At the Tersoff (force field) level, Ge5Si3 [P3m1] (pressurized to 2 GPa) (remark: without LO-TO splitting) shows a highest-frequency Γ mode without LO–TO splitting of 516 cm-1.